Calculated properties

LAK on r2SCAN geometries run on a-InGaZnO4 cooled at a rate of 270 × 10¹² K/s, O atom (bonded to 4 Zn; 2.75 Å from the defect) at an O vacancy holding one H (charge +1; as H on metal; the missing O was bonded to 1 In, 1 Ga and 2 Zn; nearest metals Ga at 1.9 Å, Zn at 2.0 Å, In at 2.1 Å, Zn at 2.6 Å and Ga at 3.5 Å) (remark: such values missed their lab check; a learned potential made the glass) finished: electric quadrupole coupling constant C_Q of the O-17 nucleus = -2.50 MHz
LAK on r2SCAN geometries run on amorphous oxide with a metal composition of In:Ga:Zn = 1:2:1, H atom (of a hydroxyl; nearest O at 0.978 and 2.04 Å; its O has Ga at 2.07 Å (which has 5 O), In at 2.23 Å (6 O), In at 2.25 Å (5 O)) at interstitial H (charge +1; as a hydroxyl; nearest metals Ga at 2.5 Å, In at 2.7 Å, Zn at 2.7 Å, In at 2.9 Å and Ga at 2.9 Å) (remark: such values missed their lab check, which had only other elements; a learned potential made the glass) finished: C_Q(²H) = 0.256 MHz, quadrupolar asymmetry parameter η_Q = 0.05